Computed values

F-decorated N dangling bond with two Si neighbours near the interface of Si<sub>3</sub>N<sub>4</sub> on the polar surfaces of GaN, GaN(0001)/a-Si<sub>3</sub>N<sub>4</sub>, Ga face, interface 1, distance 2.7 Å into a-Si<sub>3</sub>N<sub>4</sub>; HSE (remark: one site in one model; the site was built around H, so may be tight; a lower structure may be missing; the passivant doesn't stay bonded at the defect; the defect moves or rebonds away from this site; not checked against measurements); binding energy (positive if bound) relative to interstitial F 4.7 Å into the amorphous Si3N4 (Fermi level at mid-gap of GaN) -0.58 eV; binding energy (positive if bound) relative to interstitial F 4.7 Å into the amorphous Si3N4 (Fermi level at the CBM of GaN) -0.88 eV